Calculated properties

amorphous ternary oxide containing gallium and zinc in a mole ratio of 1 to 2, O atom (bonded to 1 Ga and 3 Zn at 1.91 to 2.04 Å), non-defective cell, melt-quench realization 1
functional: r2SCAN with semicore states
remark: such values missed their lab check; a learned potential made the glass
nuclear quadrupole coupling constant C_Q of ¹⁷O: 1.79 MHz

low-density amorphous InGaZnO4 (5.24 g/cm³), O atom (bonded to 2 In and 2 Zn; 3.53 Å from the defect) at an O vacancy (charge 0; the missing O was bonded to 2 In, 1 Ga and 1 Zn; nearest metals Ga at 1.6 Å, Zn at 1.7 Å, In at 2.5 Å, In at 3.2 Å and Ga at 3.8 Å)
functional: r2SCAN meta-GGA
remark: such values missed their lab check; a learned potential made the glass
nuclear quadrupole coupling constant C_Q of ¹⁷O: 1.16 MHz
EFG asymmetry parameter η: 0.69

a-InGaZnO (In:Ga:Zn = 1:1:2), O atom (bonded to 1 In, 1 Ga and 2 Zn; 3.59 Å from the defect) at interstitial H (charge -1; as H on metal; nearest metals Zn at 1.7 Å, Ga at 1.7 Å, Zn at 2.9 Å, Zn at 3.0 Å and In at 3.3 Å)
functional: LAK on r2SCAN geometries
remark: such values missed their lab check; a learned potential made the glass; usually not the lowest form at this charge; includes a lasting rearrangement of the glass
nuclear quadrupole coupling constant C_Q of ¹⁷O: -1.42 MHz

a-InGaZnO (In:Ga:Zn = 2:1:1), O atom (bonded to 2 In and 1 Zn; to 3 In and 1 Zn without the defect; 3.07 Å from the defect) at an O vacancy holding two H (charge 0; as two H on metals; the missing O was bonded to 4 In; nearest metals In at 1.9 Å, In at 2.4 Å, In at 2.6 Å, In at 3.5 Å and In at 3.6 Å)
functional: LAK on r2SCAN geometries
remark: such values missed their lab check; a learned potential made the glass; includes a lasting rearrangement of the glass; the sign means little, as η is near 1
nuclear quadrupole coupling constant C_Q of ¹⁷O: -2.63 MHz